fluorinated anatase TiO2(001), with 4.7 terminal F per nm², surface Ti atom (bonded to 5 O; 1.6 Å below the surface's top heavy atom; one of 3 alike) by HSE06 ΔSCF on r²SCAN+rVV10 geometries (remark: its lab check passed, but had no case like this; the real surface's full reconstruction is left out; less sure for a transition metal in a compound) → core-level Ti 2p3/2 binding-energy shift (relative to the substrate's own line) -0.26 eV
clean TiN(100) surface, surface Ti atom (bonded to 5 N, and to Si of the adsorbate; level with the adsorbate-free surface's top heavy atom) beside the adsorbed product of the step SiMe2(NMe2)2 → SiMe2(NMe2)* + NMe2*, at a coverage of 0.86/nm² by r²SCAN ΔSCF on r²SCAN+rVV10 geometries (remark: its lab check passed, but had no case like this; the product may have lower forms) → core-level Ti 2p3/2 binding-energy shift (relative to the substrate's own line) 0.06 eV, initial-state part of the Ti 2p3/2 shift (relative to the substrate's own line) -0.01 eV, final-state (screening) part of the Ti 2p3/2 shift (relative to the substrate's own line) 0.07 eV
bare C54-TiSi2(001), surface Ti atom (bonded to H and 8 Si, and to P of the adsorbate; level with the adsorbate-free surface's top heavy atom) beside reacted PH3 (split into PH2 (on Si and Ti) and H (on Si and Ti)), coverage 0.64 per nm² by r²SCAN ΔSCF on r²SCAN+rVV10 geometries (remark: its lab check passed, but had no case like this; the thin slab distorts; the surface is metastable, as it has a lower form; other products may be lower) → core-level Ti 2p3/2 binding-energy shift (relative to the substrate's own line) 0.50 eV, initial-state part of the Ti 2p3/2 shift (relative to the substrate's own line) 0.81 eV, final-state (screening) part of the Ti 2p3/2 shift (relative to the substrate's own line) -0.31 eV
amorphous Al2O3 with 7.2 OH per nm², Ti atom (bonded to 4 I, and to 2 O of the surface) of intact adsorbed TiI4, coverage 0.90 per nm² by PBEsol ΔSCF on r²SCAN+rVV10 geometries (remark: not checked against measurements; one small patch, and a learned potential made the glass; the surface is metastable, as it has a lower form; partly dissociated, with a bond stretched by over 18%; a bond of the surface opens; less sure for a transition metal in a compound) → core-level Ti 2p3/2 binding-energy shift (relative to Ti bonded to 4 I in gaseous titanium tetraiodide) -1.15 eV
pristine molybdenum (110) substrate, Ti atom (bonded to 4 Cl, and to 2 Mo of the surface) of intact adsorbed TiCl4, at a coverage of 0.89/nm² by PBEsol ΔSCF on r²SCAN+rVV10 geometries (remark: not checked against measurements; partly dissociated, with a bond stretched by over 18%; at best metastable, as a reacted form is lower; less sure for a transition metal in a compound) → core-level Ti 2p3/2 binding-energy shift (relative to Ti bonded to 4 Cl in gaseous TiCl4, after adding the adsorbate-free surface's work function) -5.65 eV
clean NiAl(110) surface, Ti atom (bonded to 4 F, and to Ni of the surface) of intact adsorbed TiF4, at a coverage of 1.08/nm² by RPBE ΔSCF on r²SCAN+rVV10 geometries (remark: not checked against measurements; less sure for a transition metal in a compound) → core-level Ti 2p3/2 binding-energy shift (relative to Ti bonded to 4 F in gaseous TiF4, after adding the adsorbate-free surface's work function) -6.63 eV
pristine ruthenium (0001) substrate, Ti atom (in Cl2Ti; bonded to 2 Cl, and to 4 Ru of the surface) of the adsorbed product of the step TiCl3* → TiCl2* + Cl* (earlier: TiCl4 dissociates at its bond to Cl), at a coverage of 0.99/nm² by r²SCAN ΔSCF on r²SCAN+rVV10 geometries (remark: not checked against measurements; the product may have lower forms; less sure for a transition metal in a compound) → core-level Ti 2p3/2 binding-energy shift (relative to Ti bonded to 4 Cl in gaseous TiCl4, after adding the adsorbate-free surface's work function) -5.65 eV, initial-state part of the Ti 2p3/2 shift (relative to Ti bonded to 4 Cl in gaseous TiCl4, after adding the adsorbate-free surface's work function) -2.18 eV, final-state (screening) part of the Ti 2p3/2 shift (relative to Ti bonded to 4 Cl in gaseous TiCl4, after adding the adsorbate-free surface's work function) -3.47 eV